Task: estimate the r2SCAN result for a (101) slab of LiSrAgSiS4 in I-4.
Answer: surface energy 0.56 J/m2

Task: estimate the r2SCAN+rVV10 result for a (210) slab of CuTeSe in P213.
Answer: work function 5.04 eV

Q: What does HSE06 give for SrMg7Al8O8N8 in P1 (without spin polarization)?
A: The volume is 11.5 Å³/atom.

Task: estimate the r2SCAN+rVV10 result for Bi2Mg4O9 in P-3c1 (face: (0 0 1)).
Answer: surface energy of the lowest termination of (001) 1.04 J/m²